DFT (r2SCAN) run on TaO2(NO3) in Immm, (110) surface (remark: perhaps lowered by a distortion) finished: surface energy σ = 0.02 J m⁻²
DFT (LDA) run on Mg3Cu2 in P4132, (111) surface finished: surface energy σ = 1.09 J m⁻²
DFT (r2SCAN) run on BiCu16Zn8Si7Te31I in Cm, (100) surface (remark: may be polar) finished: surface energy σ = 0.38 J m⁻²
DFT (r2SCAN) run on YbTi8O6 (101) in C2/m, No. 12 finished: surface energy σ = 1.52 J m⁻²